Calculations on a surface Mo atom (bonded to 10 Mo, and to W and Cl of the adsorbate; level with the adsorbate-free surface's top heavy atom) beside reacted WCl6 (split into Cl2W (on Mo) and 4 × Cl (on Mo)) on bare Mo(110) (coverage 0.89 per nm²) with r2SCAN+rVV10 (remark: other products may be lower) yield a shortest Mo–Mo bond length of 2.65 Å, a longest Mo–Mo bond length of 3.21 Å, a Mo–W bond length to the adsorbate of 2.58 Å and a Mo–Cl bond length to the adsorbate of 2.61 Å.